Simulation summary

PBE+D3(BJ) gives a sheet of BiSb3Te6 [Pm] (2 layers) a cleavage energy of 0.48 J/m2.
r2SCAN predicts that an atomically thin sheet of lead monosulfide (PbS) has an electron affinity of 2.53 eV.
PBE predicts that the (11-20) surface of MoP [P-6m2] (8.0 Å film) (remark: doubtful: it includes the strain energy of another functional's geometry) has a surface energy of 2.50 J/m2.
optB86b-vdW predicts that Ga1 In1 Se2 [P3m1, #156] (remark: doubtful: it includes the strain energy of another functional's geometry) has an energy of formation of -0.50 eV/atom.